First-principles data

We ran LAK with a full core hole on r²SCAN geometries on an O atom (neighbours Ga at 1.97 Å (which has 5 O), Zn at 1.97 Å (4 O), Zn at 1.99 Å (4 O), Zn at 2.08 Å (5 O)) in amorphous Ga-Zn oxide (Ga:Zn = 1:2) (defect-free, quenched sample 3, 1 eV broadening, energy scale calibrated to ZnO's measured peak) (remark: such values missed their lab check; a learned potential made the glass) and found that its photon energy at which the O K-edge absorption cross section first reaches 0.25 Mb is 532.31 eV, its normalized first moment of the O K-edge XAS spectrum over 528–548 eV is 538.61 eV, its photon energy of the 1st of 2 absorption maxima at the oxygen K edge is 535.0 eV and its energy of the 2nd of 2 peaks in the O K-edge XANES is 544.5 eV.
We ran optB88-vdW//rev-vdW-DF2 on atomic H on H-precovered (2.6 nm⁻²) Ni/Si-terminated NiSi(111) (1.16 nm² cell) (remark: the same calculation in rev-vdW-DF2 missed its lab check on clean surfaces) and found that its formation energy relative to H2(g) is -0.23 eV and its change in adsorbate binding energy from the clean surface (positive = weakened, negative = strengthened) is 0.39 eV.
When interstitial oxygen in amorphous indium gallium zinc oxide (In:Ga:Zn = 3:1:1) (at a site where it rests at charge 0 as a peroxide ion, with O bonded to Zn at 1.99 Å, In at 2.18 Å, and O bonded to In at 2.15 Å, In at 2.24 Å, In at 2.64 Å) is calculated with HISS (remark: a learned potential made the glass; not checked against measurements, and a related check on crystals missed; a single hole may be bound too weakly; one site in one model; includes a lasting rearrangement of the glass), the charge-state transition level (-1/-2) under the CBM is 1.48 eV and the charge-state transition level (-1/-2) referenced to the VBM is 1.60 eV.
We ran rev-vdW-DF2 on the reaction Ru(dmbd)(CO)3* + O* → Ru(CH3C(CH)C(CH2)CH3)(CO)3* + OH* on Ru(10-15) (dmbd: 2,3-dimethylbutadiene) (remark: this method puts whole depositions too far uphill) and found that its ΔEr (each adsorbed species calculated separately) is -0.31 eV.
We ran rev-vdW-DF2 on an ordered monolayer of the thiol C10H5F17S (R-SH → RS* + H*, R = 1H,1H,2H,2H-perfluorodecyl, H* on a surface anion) on bare tetragonal SrTiO3(001), TiO2-ended (1.65 molecules per nm², 1 per cell) (remark: this kind of calculation missed its lab check) and found that its d_SAM (top uncoated-surface atom to top adsorbate atom, excl. H) is 8.9 Å.
When a surface N atom (bonded to H and Si, and to Ta of the adsorbate; accepting an H bond from N, donating an H bond to N; level with the adsorbate-free surface's top heavy atom) beside the adsorbed product of the step N-Ta(NtBu)(NEt2)2* + NH3 → N-Ta(NtBu)(NH2)(NEt2)* + HNEt2 (earlier: Ta(NtBu)(NEt2)3 binds at N-H and loses NEt2 as HNEt2) on NH2- and NH-covered beta-phase Si3N4(0001) (6.0 and 6.0 per nm², respectively) (coverage 0.67 per nm²) is calculated with r²SCAN ΔSCF on r²SCAN+rVV10 geometries (remark: its lab check passed, but had no case like this; the product may have lower forms), the binding energy Eb of the nitrogen 1s level with respect to the vacuum level of the surface without adsorbates (calibrated to one measured line) is 400.78 eV, the N 1s CLS relative to the substrate component is 0.36 eV, the N 1s initial-state shift vs. the substrate line is 0.40 eV and the final-state term of ΔEB(N 1s) relative to the substrate peak is -0.04 eV.
When an adsorbed titanium cluster of 5 atoms on clean monoclinic HfO2(-111) (unreacted with the surface) is calculated with PBEsol (remark: the same calculation in r2SCAN+rVV10 missed its lab check; the flat form isn't level), the energy difference between heaped or upright and flat-lying structures (former minus latter) is -0.21 eV.
When the addition reaction MoO2Cl2 + GeH4 → Mo(GeH3O)(OH)Cl2 in the gas phase is calculated with PBE0-D3(BJ)//ωB97X-D3(BJ) (remark: not checked against measurements), the enthalpy barrier at 298 K with respect to the free reactants on the singlet potential energy surface is 149.6 kJ mol⁻¹.
When an In atom (bonded to 4 O at 2.04 to 2.12 Å) (the higher in coupling of 2 such) in non-crystalline In2O3 (defect-free, quenched sample 7) is calculated with r²SCAN with semicore states (remark: such values missed their lab check, which had only other elements; a learned potential made the glass), the quadrupole coupling constant C_Q of ¹¹⁵In is 288 MHz.
When a free-standing (0001) slab, 0.7 nm thick, of Ti (P6_3/mmc, #194) (3 atomic layers) is calculated with PBEsol on rescaled r²SCAN geometries (remark: this method missed its lab check on elements' work functions), the work function Φ is 4.42 eV.
We ran RPBE on rescaled rev-vdW-DF2 geometries on Si-terminated hexagonal MoSi2(10-11) with one Mo atom 4.6 Å below the surface replaced by Ni (remark: the same calculation in rev-vdW-DF2 missed its lab check on pure metals) and found that its formation energy of substitutional Ni with respect to elemental solid Mo and ferromagnetic bulk Ni is 1.58 eV.
We ran HSE06 on P on C's site next to Sc on Si's site in 4H-SiC (P63mc) (4H polytype, charge +1, spin 1/2, on the quasi-cubic site of C and the quasi-cubic site of Si, about Cs symmetry) and found that its total net spin on carbon atoms is 0.86 electrons, its total net spin on phosphorus atoms is 0.01 electrons, its total net spin on scandium atoms is 0.09 electrons and its total net spin on silicon atoms is 0.04 electrons.